First-principles data

SiGeN2O [P2_1, no. 4] by HSE06 hybrid DFT (remark: doubtful: it includes the strain energy of another functional's geometry) => ΔH_mix relative to Si2N2O (Cmc21) and Ge2N2O (Cmc21) 2.561 meV per atom